Relaxed structures from a DFT study of an ordered monolayer of the amine C12H27N (R-NH2 → RNH2*, R = dodecyl) on bare Ti(0001)

They can include metastable forms, forms that only their symmetry keeps from distorting, and reference structures, such as a clean host or a free molecule. Many lattices were held, and may come from another functional. Learned potentials proposed many of the starting structures, and made any amorphous part.

A slab (24 C, 54 H, 2 N and 20 Ti atoms), relaxed in rev-vdW-DF2 with the first 10 atoms held:
100
Lattice="-7.319 2.5354 0 0 -5.0707 0 0 0 42" pbc="T T F"
Ti -2.928 -3.38 1
Ti 0 -3.381 1
Ti -4.391 -0.845 1
Ti -1.464 -0.845 1
Ti -5.855 1.69 1
Ti -1.464 -4.226 3.313
Ti -5.855 -1.69 3.313
Ti -2.928 -1.69 3.313
Ti 0 -1.69 3.313
Ti -4.391 0.845 3.313
Ti -2.946 -3.434 5.732
Ti -0.131 -3.4 5.67
Ti -4.429 -0.709 5.677
Ti -1.406 -0.75 5.663
Ti -5.732 1.676 5.651
Ti -5.864 -1.723 7.712
Ti -2.967 -1.66 7.738
Ti -7.262 0.843 7.718
Ti -1.564 -4.221 8.142
Ti -4.432 0.868 8.295
H -0.128 -4.463 10.218
N -1.09 -4.087 10.351
H -5.395 -0.037 10.52
H -0.287 -2.189 10.645
N -4.581 0.599 10.553
H -3.765 -0.002 10.739
H -1.625 0.254 10.84
H -2.025 -2.281 10.862
C -1.084 -2.814 11.098
H -3.986 -2.627 11.342
H -5.717 -2.923 11.355
C -4.742 -3.404 11.557
C -0.9 -2.955 12.603
H -7.242 -0.895 12.821
H -1.668 -3.64 13.01
H -1.947 -1.116 13.039
H -0.191 -0.939 12.966
C -4.649 1.232 13.023
H -3.7 0.683 13.191
C -0.995 -1.611 13.322
H -5.46 0.518 13.263
H -5.652 -2.068 13.747
H -3.897 -1.926 13.683
C -4.715 -2.624 13.951
C -0.93 -1.741 14.842
H -7.31 0.277 15.123
H -0.188 -4.819 15.247
H -1.748 -2.402 15.186
H -1.947 0.114 15.288
C -4.639 -2.92 15.45
C -1.013 -0.408 15.578
H -3.711 -3.48 15.676
H -5.471 1.485 15.746
H -5.599 -1.072 16.023
H -3.84 -0.983 15.979
C -4.681 -1.636 16.282
C -0.968 -0.559 17.097
H -1.804 -1.204 17.429
H -0.044 -1.101 17.382
H -0.186 -3.657 17.511
H -1.947 -3.757 17.552
C -1.024 -4.299 17.842
C -4.637 -1.843 17.796
H -5.482 -2.484 18.11
H -3.721 -2.402 18.068
H -3.83 0.112 18.248
H -5.592 0.035 18.286
C -4.677 -0.524 18.569
C -0.982 -4.448 19.362
H -0.065 -4.998 19.651
H -1.827 -0.009 19.696
H -1.939 -2.56 19.797
H -0.179 -2.48 19.755
C -1.024 -3.109 20.095
C -4.639 -0.689 20.088
H -5.484 -1.323 20.414
H -3.724 -1.244 20.375
H -3.837 1.278 20.505
H -5.597 1.192 20.561
C -4.677 0.641 20.842
C -0.983 -3.229 21.618
H -0.073 -3.783 21.921
H -1.836 -3.841 21.967
H -1.913 -1.32 22.007
H -0.154 -1.266 21.963
C -1.007 -1.871 22.32
C -4.621 0.49 22.362
H -3.692 -0.042 22.645
H -3.871 -2.592 22.743
H -5.45 -0.161 22.701
H -5.625 -2.73 22.86
C -4.68 -3.249 23.111
C -0.967 -1.973 23.843
H -1.848 -2.508 24.23
H -0.073 -2.523 24.179
H -0.945 -0.977 24.316
C -4.569 -3.409 24.626
H -3.631 1.151 24.903
H -5.4 1.059 25.026
H -4.584 -2.435 25.141

A slab (24 C, 54 H, 2 N and 20 Ti atoms), relaxed in rev-vdW-DF2 with the first 10 atoms held:
100
Lattice="-7.319 2.5354 0 0 -5.0707 0 0 0 42" pbc="T T F"
Ti -2.928 -3.38 1
Ti 0 -3.381 1
Ti -4.391 -0.845 1
Ti -1.464 -0.845 1
Ti -5.855 1.69 1
Ti -1.464 -4.226 3.313
Ti -5.855 -1.69 3.313
Ti -2.928 -1.69 3.313
Ti 0 -1.69 3.313
Ti -4.391 0.845 3.313
Ti -5.742 1.645 5.649
Ti -2.915 -3.443 5.725
Ti -0.134 -3.356 5.67
Ti -4.433 -0.766 5.663
Ti -1.394 -0.689 5.676
Ti -5.904 -1.74 7.701
Ti -2.865 -1.657 7.726
Ti -7.286 0.871 7.743
Ti -4.306 0.825 8.135
Ti -1.417 -4.083 8.298
N -4.52 0.426 10.348
H -0.129 -4.456 10.375
H -5.373 -0.156 10.362
N -1.058 -4.012 10.545
H -3.725 -0.221 10.468
H -0.218 -2.124 10.808
H -3.854 -2.777 11
H -1.63 0.355 11.03
H -5.549 -3.11 11.318
H -1.887 -2.252 11.335
C -0.919 -2.784 11.357
C -4.542 1.504 11.351
C -0.456 -3.015 12.796
H -6.774 -0.955 12.786
H -3.196 0.55 12.751
C -4.177 1.07 12.767
H -4.906 0.329 13.144
H -7.035 1.53 13.133
H -1.132 -3.737 13.294
H -3.391 -2.062 13.282
C -0.408 -1.722 13.616
H -1.404 -1.238 13.591
C -4.1 -2.799 13.704
H -5.082 -2.287 13.718
H -2.705 -3.643 15.129
C -3.686 -3.127 15.135
H -6.319 0.111 15.104
C -7.314 0.598 15.074
H -6.569 -2.469 15.428
H -2.886 -1.166 15.548
H -0.69 -2.653 15.551
H -4.4 1.225 15.579
H -0.945 -0.158 15.862
C -7.271 1.887 15.897
C -3.603 -1.875 16.003
H -4.583 -1.358 15.984
H -5.885 1.169 17.399
C -6.874 1.668 17.359
H -2.222 -2.65 17.477
C -3.205 -2.139 17.452
H -6.107 -1.409 17.702
H -0.262 -1.573 17.833
H -2.418 -0.159 17.82
H -3.921 -2.844 17.913
H -0.489 -4.142 18.122
C -6.822 -2.11 18.172
H -4.119 -0.349 18.248
C -3.136 -0.861 18.285
C -6.439 -2.317 19.639
H -5.455 -2.822 19.695
C -2.747 -1.1 19.741
H -1.764 -1.609 19.775
H -5.669 -0.321 19.954
H -1.961 -4.189 20.106
H -7.157 2.06 20.115
H -3.462 -1.804 20.205
H -0.051 -3.044 20.377
C -6.386 -1.013 20.435
H -3.663 0.693 20.529
C -2.681 0.181 20.569
C -6.003 -1.197 21.904
H -5.023 -1.709 21.968
C -2.295 -0.062 22.027
H -1.313 -0.574 22.06
H -5.212 0.793 22.178
H -1.514 -3.153 22.394
H -6.726 -1.874 22.393
H -3.012 -0.766 22.488
H -6.913 0.634 22.608
C -5.935 0.121 22.676
C -2.222 -3.858 22.867
H -3.206 -3.353 22.85
C -5.553 -0.055 24.144
H -4.594 -0.589 24.242
C -1.803 -4.123 24.312
H -0.83 -4.64 24.353
H -6.312 -0.638 24.687
H -5.448 0.916 24.655
H -2.535 0.307 24.828
H -1.712 -3.189 24.888

A slab (24 C, 54 H, 2 N and 20 Ti atoms), relaxed in rev-vdW-DF2 with the first 10 atoms held:
100
Lattice="-7.319 2.5354 0 0 -5.0707 0 0 0 42" pbc="T T F"
Ti -2.928 -3.38 1
Ti 0 -3.381 1
Ti -4.391 -0.845 1
Ti -1.464 -0.845 1
Ti -5.855 1.69 1
Ti -1.464 -4.226 3.313
Ti -5.855 -1.69 3.313
Ti -2.928 -1.69 3.313
Ti 0 -1.69 3.313
Ti -4.391 0.845 3.313
Ti -0.117 -3.397 5.645
Ti -4.413 -0.726 5.686
Ti -1.408 -0.727 5.663
Ti -5.714 1.651 5.652
Ti -2.921 -3.428 5.753
Ti -5.885 -1.741 7.692
Ti -7.279 0.84 7.693
Ti -2.916 -1.642 7.761
Ti -1.477 -4.168 8.208
Ti -4.323 0.926 8.26
H -4.894 -0.587 10.125
H -5.806 0.784 10.28
H -0.217 -4.57 10.404
N -1.169 -4.16 10.426
N -4.85 0.407 10.442
H -0.487 -2.235 10.823
H -1.808 0.179 10.767
H -2.212 -2.464 11.048
C -1.232 -2.936 11.245
C -4.534 0.443 11.881
H -3.491 0.102 12.024
H -3.986 -2.544 12.13
H -5.72 -2.861 12.235
H -5.169 -0.287 12.423
C -4.727 -3.26 12.526
C -1.005 -3.139 12.741
H -0.018 -3.614 12.908
H -1.756 -3.845 13.142
H -2.033 -1.309 13.249
H -0.277 -1.142 13.159
C -1.083 -1.818 13.507
C -4.636 -3.366 14.052
H -3.682 1.213 14.328
H -5.433 1.026 14.411
H -5.683 -1.529 14.517
H -3.925 -1.363 14.481
C -4.741 -2.039 14.8
C -1.001 -1.975 15.025
H -0.057 -2.488 15.293
H -1.812 -2.644 15.368
H -0.263 0.017 15.449
H -2.022 -0.125 15.485
C -1.088 -0.646 15.775
C -4.697 -2.212 16.318
H -5.522 -2.877 16.636
H -3.764 -2.742 16.598
H -5.709 -0.365 16.812
H -3.949 -0.233 16.784
C -4.779 -0.898 17.092
C -1.05 -0.803 17.295
H -1.875 -1.467 17.616
H -0.118 -1.325 17.586
H -0.315 -3.884 17.734
H -2.074 -4.024 17.757
C -1.143 -4.548 18.05
C -4.745 -1.09 18.607
H -5.572 -1.76 18.912
H -3.814 -1.622 18.888
H -5.769 0.746 19.119
H -4.009 0.888 19.098
C -4.836 0.215 19.396
C -1.114 0.357 19.57
H -1.934 -0.317 19.881
H -0.178 -0.159 19.863
H -2.159 -2.879 20.038
H -0.401 -2.721 20.022
C -1.223 -3.394 20.333
C -4.806 0 20.908
H -5.622 -0.689 21.195
H -3.867 -0.519 21.184
H -4.115 -3.085 21.435
H -5.87 1.804 21.445
C -4.927 1.289 21.718
C -1.196 -3.561 21.853
H -0.255 -4.064 22.15
H -2.01 -4.244 22.163
H -2.265 -1.742 22.313
H -0.512 -1.56 22.292
C -1.323 -2.24 22.611
C -4.9 1.054 23.229
H -5.674 0.312 23.492
H -3.934 0.591 23.506
H -6.107 -2.305 23.827
H -4.36 -1.977 23.793
C -5.116 -2.741 24.039
C -1.29 -2.406 24.13
H -2.114 -3.049 24.478
H -0.346 -2.871 24.46
H -1.381 -1.436 24.645
H -5.062 -2.931 25.122

A slab (12 C, 27 H, 1 N and 12 Ti atoms), relaxed in rev-vdW-DF2 with the first 6 atoms held:
52
Lattice="4.3914 2.5354 0 -4.3914 2.5354 0 0 0 42" pbc="T T F"
Ti -2.928 1.69 1
Ti 0 1.69 1
Ti 2.928 1.69 1
Ti -1.464 0.845 3.313
Ti 1.464 0.845 3.313
Ti 0 3.381 3.313
Ti -2.828 1.658 5.671
Ti -0.076 1.651 5.669
Ti 2.928 1.812 5.693
Ti 1.45 0.854 7.743
Ti 0.025 3.39 7.737
Ti -1.433 0.921 8.238
H 2.206 2.309 10.307
N 2.854 3.108 10.451
H 3.77 2.704 10.69
H -2.854 2.064 11.084
H -0.594 3.042 11.252
C -2.033 1.462 11.518
C -0.955 2.384 12.065
H -0.081 1.783 12.386
H 1.937 3.403 12.352
H 2.026 1.239 12.931
H -0.132 4.871 13.188
C -1.487 3.182 13.255
C -0.473 4.111 13.914
H -1.87 2.476 14.018
H 0.431 3.532 14.189
H 2.441 2.81 14.904
H 0.238 1.485 15.105
C 3.368 2.262 15.163
C -0.038 0.688 15.822
H -1.329 4.026 15.897
H -3.487 2.685 16.047
H -1.526 1.842 16.891
C -0.574 1.317 17.108
H 0.643 3.108 17.063
H -0.834 0.514 17.825
C 0.402 2.288 17.768
H 1.361 1.766 17.959
H -1.078 3.399 18.891
H -3.302 2.136 19.069
C -0.12 2.874 19.079
H -0.365 2.049 19.775
C 0.859 3.832 19.755
H 1.823 3.31 19.921
H 3.783 2.377 20.918
H 1.584 1.115 21.11
C 0.35 4.385 21.086
C -3.046 2.793 21.76
H 0.117 3.544 21.764
H -2.099 2.273 21.981
H 0.952 0.654 22.71

A slab (12 C, 27 H, 1 N and 12 Ti atoms), relaxed in rev-vdW-DF2 with the first 6 atoms held:
52
Lattice="4.3914 2.5354 0 -4.3914 2.5354 0 0 0 42" pbc="T T F"
Ti -2.928 1.69 1
Ti 0 1.69 1
Ti 2.928 1.69 1
Ti -1.464 0.845 3.313
Ti 1.464 0.845 3.313
Ti 0 3.381 3.313
Ti 0.008 1.797 5.68
Ti -1.368 4.174 5.682
Ti 1.385 4.178 5.671
Ti -1.461 0.858 7.737
Ti -2.921 3.375 7.742
Ti 0.052 3.401 8.235
H -1.089 2.746 10.404
N -0.242 3.341 10.461
H 3.217 2.661 10.618
H 0.51 2.772 10.872
C -0.507 4.566 11.241
H -3.947 2.586 11.327
H -2.069 3.736 12.477
H 2.267 3.725 12.612
C -1.145 4.335 12.608
C 2.901 3.122 13.293
H -0.475 3.733 13.253
H -0.564 1.179 13.438
H 1.262 2.367 14.483
H -3.18 2.355 14.601
C 2.187 2.959 14.633
C -2.559 1.755 15.294
H 2.817 2.361 15.32
H -1.633 2.343 15.452
H 0.172 3.549 16.467
H 0.136 1.001 16.596
C 1.1 4.133 16.626
C -3.638 2.93 17.288
H 1.718 3.528 17.317
H 1.683 0.976 17.446
H 3.482 2.198 18.466
C 0.022 0.243 18.621
H -0.941 2.181 18.59
C -0.316 1.579 19.28
H -3.752 2.173 19.312
H 0.616 2.161 19.422
H 2.427 3.394 20.489
C -1.032 1.443 20.624
H -2.002 3.373 20.577
H -0.403 0.852 21.317
C -1.366 2.787 21.268
H -0.435 3.372 21.385
H -2.997 2.075 22.532
C -2.06 2.652 22.622
H -2.311 3.635 23.051
H -1.417 2.124 23.345

A slab (12 C, 27 H, 1 N and 12 Ti atoms), relaxed in rev-vdW-DF2 with the first 6 atoms held:
52
Lattice="4.3914 2.5354 0 -4.3914 2.5354 0 0 0 42" pbc="T T F"
Ti -2.928 1.69 1
Ti 0 1.69 1
Ti 2.928 1.69 1
Ti -1.464 0.845 3.313
Ti 1.464 0.845 3.313
Ti 0 3.381 3.313
Ti 0.009 1.784 5.672
Ti -1.369 4.17 5.683
Ti 1.387 4.171 5.675
Ti -1.455 0.844 7.741
Ti -2.926 3.369 7.742
Ti 0.022 3.346 8.222
N -0.09 3.563 10.436
H -0.968 4.111 10.454
H 0.684 4.222 10.606
H -0.865 1.732 11.069
H 0.863 1.963 11.388
C -0.121 2.468 11.427
H -3.676 2.227 12.794
C -0.455 2.932 12.845
H -1.451 3.419 12.832
H -0.561 2.042 13.493
H 1.552 3.385 13.526
C 0.566 3.889 13.46
H 1.331 1.133 14.797
H 3.553 2.358 14.76
C 0.147 4.392 14.843
C -3.245 2.818 15.483
H -0.015 3.527 15.516
H -2.267 2.31 15.599
H -0.291 1.327 16.718
C 0.686 0.818 16.838
H 1.877 2.625 16.796
C 1.68 1.78 17.486
H -3.894 2.504 17.524
H -1.737 3.803 17.617
H 0.234 2.836 18.702
H -1.997 1.599 18.799
C 1.208 2.324 18.834
H 1.01 1.479 19.521
C 2.202 3.285 19.484
H 3.177 2.772 19.606
H 0.767 4.335 20.723
H -1.467 3.094 20.802
C 1.742 3.82 20.84
C -1.646 2.241 21.484
H 1.554 2.972 21.526
H -0.672 1.726 21.583
H -3.061 3.284 22.779
C -2.095 2.755 22.85
H -1.362 3.455 23.283
H -2.227 1.924 23.562

A slab (12 Ti atoms), relaxed in rev-vdW-DF2 with the first 6 atoms held:
12
Lattice="4.3914 2.5354 0 -4.3914 2.5354 0 0 0 42" pbc="T T F"
Ti -2.928 1.69 1
Ti 0 1.69 1
Ti 2.928 1.69 1
Ti -1.464 0.845 3.313
Ti 1.464 0.845 3.313
Ti 0 3.381 3.313
Ti 0.001 1.748 5.687
Ti -1.41 4.193 5.686
Ti 1.413 4.193 5.686
Ti -1.462 0.845 7.79
Ti -2.925 3.379 7.79
Ti 0.004 3.378 7.921

A slab (24 C, 54 H, 2 N and 28 Ti atoms), relaxed in rev-vdW-DF2 with the first 14 atoms held:
108
Lattice="-10.2465 2.5354 0 0 -5.0707 0 0 0 42" pbc="T T F"
Ti -5.855 -3.381 1
Ti -2.928 -3.381 1
Ti 0 -3.381 1
Ti -7.319 -0.845 1
Ti -4.391 -0.845 1
Ti -1.464 -0.845 1
Ti -8.783 1.69 1
Ti -1.464 -4.226 3.313
Ti -8.783 -1.69 3.313
Ti -5.855 -1.69 3.313
Ti -2.928 -1.69 3.313
Ti 0 -1.69 3.313
Ti -7.319 0.845 3.313
Ti -4.391 0.845 3.313
Ti -2.94 -3.525 5.616
Ti -5.822 -3.294 5.681
Ti -7.247 -0.924 5.685
Ti -1.374 -0.887 5.703
Ti -10.245 -0.758 5.68
Ti -4.493 -0.849 5.7
Ti -8.873 1.64 5.688
Ti -2.936 -1.758 7.704
Ti -7.32 0.843 7.737
Ti -1.41 -4.201 7.775
Ti -8.784 -1.698 7.769
Ti -4.437 0.871 7.817
Ti -5.828 -1.708 8.26
Ti -0.008 -1.733 8.282
H -1.004 -0.816 10.416
H -6.512 -0.641 10.388
N -0.399 -1.654 10.483
N -5.922 -1.49 10.463
H -1.033 -2.447 10.658
H -6.542 -2.252 10.772
H -4.052 -0.652 10.918
H -3.754 -3.104 11.003
H -8.689 -0.855 11.144
H -8.818 1.646 11.179
C -4.813 -1.276 11.424
C -9.645 1.023 11.567
C -4.202 -2.592 11.878
C -9.117 -0.33 12.021
H -5.006 -3.26 12.255
H -5.179 -0.716 12.306
H -9.963 -0.953 12.372
H -10.088 1.552 12.434
H -2.352 -1.729 12.604
H -2.064 -4.227 12.688
H -7.213 0.389 12.765
H -7.142 -2.129 12.931
C -3.163 -2.383 12.98
C -8.085 -0.186 13.14
C -2.568 -3.684 13.514
C -7.603 -1.513 13.726
H -3.624 -1.828 13.821
H -3.388 0.721 13.85
H -8.513 0.429 13.957
H -8.475 -2.094 14.083
H -0.754 -2.824 14.332
H -0.53 -0.271 14.439
H -5.77 -0.691 14.537
H -5.56 -3.207 14.599
C -1.59 -3.469 14.669
C -6.609 -1.333 14.873
C -1.03 -4.767 15.245
C -6.049 -2.646 15.419
H -2.097 -2.901 15.473
H -1.866 -0.336 15.591
H -7.098 -0.772 15.695
H -6.883 -3.286 15.766
H -9.464 -1.366 16.056
H -9.229 1.188 16.145
H -4.222 -1.797 16.209
H -3.99 0.759 16.31
C -0.048 -4.55 16.396
C -5.053 -2.442 16.559
C -9.724 1.755 16.96
C -4.48 -3.741 17.123
H -0.552 -3.989 17.206
H -0.308 -1.425 17.309
H -5.543 -1.875 17.376
H -5.308 0.689 17.484
H -7.9 -2.461 17.754
H -2.652 -2.874 17.887
H -7.666 0.101 17.864
H -2.444 -0.329 18.048
C -8.733 1.97 18.104
C -3.481 -3.509 18.257
C -8.17 0.669 18.672
H -9.227 -2.533 18.914
C -2.91 0.276 18.851
H -9.004 0.025 19.015
H -3.969 -2.922 19.06
H -3.736 -0.341 19.253
H -1.046 -3.946 19.545
H -6.356 1.522 19.485
H -6.124 -1.009 19.604
H -0.877 -1.404 19.811
C -7.19 0.881 19.826
C -1.882 -4.543 19.956
C -6.638 -0.427 20.387
C -1.343 -0.76 20.575
H -7.696 1.446 20.631
H -2.341 -3.916 20.742
H -7.447 -1.061 20.787
H -2.154 -1.342 21.042
H -5.917 -0.25 21.201
H -0.587 -0.556 21.35

A slab (24 C, 54 H, 2 N and 28 Ti atoms), relaxed in rev-vdW-DF2 with the first 14 atoms held:
108
Lattice="-10.2465 2.5354 0 0 -5.0707 0 0 0 42" pbc="T T F"
Ti -5.855 -3.381 1
Ti -2.928 -3.381 1
Ti 0 -3.381 1
Ti -7.319 -0.845 1
Ti -4.391 -0.845 1
Ti -1.464 -0.845 1
Ti -8.783 1.69 1
Ti -1.464 -4.226 3.313
Ti -8.783 -1.69 3.313
Ti -5.855 -1.69 3.313
Ti -2.928 -1.69 3.313
Ti 0 -1.69 3.313
Ti -7.319 0.845 3.313
Ti -4.391 0.845 3.313
Ti -8.808 1.584 5.599
Ti -2.882 -3.496 5.668
Ti -5.853 -3.247 5.7
Ti -7.231 -0.848 5.689
Ti -4.494 -0.85 5.684
Ti -1.45 -0.831 5.679
Ti -0.102 -3.431 5.752
Ti -3.025 -1.776 7.731
Ti -8.73 -1.713 7.727
Ti -10.224 0.926 7.83
Ti -7.314 0.923 7.77
Ti -4.412 0.872 7.807
Ti -1.52 -4.383 8.065
Ti -5.846 -1.625 8.272
N -1.276 -0.936 9.841
H -2.042 -1.633 9.971
H -0.394 -1.43 10.124
H -2.008 -4.017 10.181
H -7.228 0.311 10.384
H -7.035 -2.201 10.45
N -6.243 -1.534 10.475
C -1.506 0.216 10.754
H -5.467 -1.995 10.969
H -0.524 -4.476 11.089
C -6.658 -0.273 11.135
H -5.746 0.307 11.359
H -3.327 -0.636 11.482
H -3.408 -3.277 11.927
C -2.441 -0.123 11.91
H -8.605 1.38 11.995
H -8.392 -1.116 12.075
C -7.547 -0.458 12.359
H -1.95 -0.839 12.599
C -2.908 -3.946 12.658
C -8.103 0.88 12.849
H -2.034 -3.382 13.041
H -7.269 1.546 13.147
H -7.003 -0.975 13.174
H -4.693 0.182 13.44
H -10.116 -2.453 13.67
H -4.963 -2.394 13.656
H -9.932 0.093 13.686
C -3.867 0.821 13.809
C -9.091 0.74 14.005
C -4.45 -2.987 14.442
C -9.64 2.074 14.51
H -3.346 0.223 14.582
H -8.8 -2.357 14.845
H -3.625 -2.344 14.808
H -8.605 0.206 14.846
H -6.254 1.171 15.221
H -1.26 -1.225 15.296
H -1.374 -3.772 15.406
H -6.502 -1.392 15.393
C -5.427 -3.259 15.585
C -0.4 -0.621 15.649
C -0.908 -4.367 16.216
C -6.001 -1.978 16.189
H -4.918 -3.845 16.374
H -5.169 -1.341 16.549
H -10.183 1.325 16.465
H -0.049 -3.767 16.573
H -7.829 -2.836 16.974
H -2.762 -0.094 17.001
H -2.92 -2.649 17.116
H -8.013 -0.323 17.122
C -6.987 -2.214 17.334
C -1.911 -4.549 17.355
C -2.438 -3.233 17.924
C -7.528 -0.913 17.926
H -6.494 -2.806 18.129
H -1.438 -0.064 18.168
H -1.588 -2.617 18.272
H -6.681 -0.293 18.281
H -9.355 -1.756 18.733
H -4.283 1.033 18.727
H -4.44 -1.526 18.84
H -9.582 0.747 18.785
C -3.429 -3.421 19.073
C -8.52 -1.112 19.072
C -3.954 -2.106 19.647
C -9.083 0.203 19.611
H -2.948 -4.007 19.881
H -8.027 -1.664 19.896
H -8.248 0.851 19.934
H -3.099 -1.493 19.987
H -0.663 -3.163 20.47
H -5.795 -2.921 20.49
C -4.934 -2.306 20.802
C -10.062 0.013 20.768
H -0.228 -1.561 21.116
H -5.325 -1.346 21.175
H -4.45 -2.822 21.647
H -9.57 -0.47 21.628

A slab (24 C, 54 H, 2 N and 28 Ti atoms), relaxed in rev-vdW-DF2 with the first 14 atoms held:
108
Lattice="5.8552 5.0707 0 -7.319 2.5354 0 0 0 42" pbc="T T F"
Ti -2.928 1.69 1
Ti 0 1.69 1
Ti -4.391 4.226 1
Ti -1.464 4.226 1
Ti 1.464 4.226 1
Ti 4.391 4.226 1
Ti 0 6.761 1
Ti -1.464 0.845 3.313
Ti -5.855 3.381 3.313
Ti -2.928 3.381 3.313
Ti 0 3.381 3.313
Ti 2.928 3.381 3.313
Ti -1.464 5.916 3.313
Ti 1.464 5.916 3.313
Ti -4.396 4.281 5.613
Ti -3.027 1.572 5.683
Ti 0.008 1.772 5.694
Ti -1.434 4.135 5.661
Ti 4.447 4.214 5.664
Ti 0.076 6.792 5.674
Ti 1.336 4.28 5.765
Ti -2.981 3.363 7.718
Ti -1.502 0.864 7.77
Ti -5.838 3.399 7.779
Ti 2.87 3.428 7.791
Ti -1.381 5.853 7.752
Ti -0.142 3.354 8.259
Ti 1.453 5.858 8.266
H -3.144 1.631 10.167
H -1.063 4.493 10.318
N -0.371 3.73 10.447
N 1.818 6.264 10.491
H -4.695 1.985 10.586
H 0.533 4.191 10.613
H -0.028 0.964 11.016
H 2.615 3.674 11.01
H -1.783 2.592 11.491
H 3.958 4.686 11.502
C -0.735 2.913 11.623
H 1.228 2.018 11.656
C 0.177 1.71 11.81
C 2.933 4.391 11.794
C 2.017 5.61 11.808
H 1.023 5.323 12.193
H -3.442 1.275 12.538
H -0.709 3.541 12.537
H -3.819 4.263 12.573
H -0.851 6.698 12.683
H -2.469 5.276 13.092
C 0.018 1.102 13.2
H -5.374 2.665 13.209
C 2.922 3.731 13.176
C -3.521 5.022 13.324
H -1.042 0.839 13.378
C -6.429 2.406 13.422
H 1.88 3.463 13.438
H 3.231 4.473 13.94
H 0.267 1.864 13.966
H -3.034 2.409 14.249
H -0.111 4.888 14.352
C -3.617 4.436 14.736
H -1.698 3.43 14.781
C -0.685 6.916 14.838
H 1.232 5.909 14.87
C -2.76 3.195 14.98
H -4.675 4.195 14.956
C 0.172 5.675 15.08
H -1.743 6.682 15.059
H -3.337 5.217 15.471
H -6.254 2.633 15.563
H 3.48 5.663 15.916
H 0.571 3.081 15.997
H -1.008 1.579 16.435
C -2.899 2.636 16.397
H 1.94 4.068 16.509
C 0.046 5.118 16.496
C -2.075 1.372 16.644
H -3.966 2.426 16.604
C 0.876 3.856 16.728
H -1.017 4.908 16.717
H -2.603 3.414 17.128
H 0.353 5.897 17.222
H 1.243 1.252 17.64
H 4.133 3.84 17.589
C -2.22 0.821 18.063
C 0.747 3.296 18.143
H -4.692 4.756 18.146
H 5.513 4.81 18.105
C 4.443 4.619 18.314
H 2.567 5.695 18.271
C 1.562 2.023 18.37
H -0.318 3.094 18.362
H -1.914 1.597 18.792
H 1.06 4.067 18.874
H -5.414 1.931 19.27
H -2.541 4.54 19.254
C 4.288 4.074 19.734
C 1.432 1.461 19.786
H -4.02 2.864 19.849
H -1.161 5.486 19.846
H 3.217 3.899 19.938
H 0.364 1.287 20.007
C -5.099 2.702 19.993
C -2.243 5.322 19.972
H 1.769 2.221 20.514
H 4.608 4.846 20.459
H -5.246 2.292 21.004
H -2.406 4.925 20.986

A slab (28 Ti atoms), relaxed in rev-vdW-DF2 with the first 14 atoms held:
28
Lattice="5.8552 5.0707 0 -7.319 2.5354 0 0 0 42" pbc="T T F"
Ti -2.928 1.69 1
Ti 0 1.69 1
Ti -4.391 4.226 1
Ti -1.464 4.226 1
Ti 1.464 4.226 1
Ti 4.391 4.226 1
Ti 0 6.761 1
Ti -1.464 0.845 3.313
Ti -5.855 3.38 3.313
Ti -2.928 3.38 3.313
Ti 0 3.38 3.313
Ti 2.928 3.38 3.313
Ti -1.464 5.916 3.313
Ti 1.464 5.916 3.313
Ti -2.925 1.7 5.698
Ti 0.012 1.701 5.697
Ti -4.379 4.229 5.689
Ti -1.464 4.224 5.701
Ti 1.467 4.233 5.697
Ti 4.4 4.234 5.692
Ti 0.007 6.765 5.693
Ti -1.458 0.846 7.838
Ti -5.842 3.38 7.841
Ti 0.007 3.387 7.848
Ti 2.937 3.379 7.837
Ti -1.456 5.923 7.841
Ti 1.46 5.919 7.848
Ti -2.933 3.382 7.852

A slab (28 Ti atoms), relaxed in rev-vdW-DF2 with the first 14 atoms held:
28
Lattice="-10.2465 2.5354 0 0 -5.0707 0 0 0 42" pbc="T T F"
Ti -5.855 -3.381 1
Ti -2.928 -3.381 1
Ti 0 -3.381 1
Ti -7.319 -0.845 1
Ti -4.391 -0.845 1
Ti -1.464 -0.845 1
Ti -8.783 1.69 1
Ti -1.464 -4.226 3.313
Ti -8.783 -1.69 3.313
Ti -5.855 -1.69 3.313
Ti -2.928 -1.69 3.313
Ti 0 -1.69 3.313
Ti -7.319 0.845 3.313
Ti -4.391 0.845 3.313
Ti -5.844 -3.36 5.694
Ti -2.928 -3.429 5.689
Ti -0.008 -3.358 5.692
Ti -7.29 -0.88 5.69
Ti -4.417 -0.854 5.69
Ti -1.434 -0.856 5.691
Ti -8.811 1.659 5.693
Ti -1.45 -4.245 7.835
Ti -8.78 -1.707 7.808
Ti -2.923 -1.716 7.793
Ti -7.312 0.823 7.806
Ti -4.397 0.819 7.844
Ti -5.844 -1.707 7.878
Ti -0.002 -1.708 7.881
